DFT results

Crystal & Case & Functional & Remark & ¹¹⁹Sn isotropic hyperfine parameter [MHz] & Axial hyperfine parameter b(¹¹⁹Sn) in A∥ = a + 2b [MHz] \\
\hline
rutile stannic oxide & interstitial O, charge +1, spin 1/2, about C1 symmetry, nucleus: Sn with 6 O at 1.96 to 2.10 Å, 2.09 Å from the atom with the most spin & PBEsol on HSE06 geometries & the isotropic part lacks core polarization & 12.2 & -3.10 \\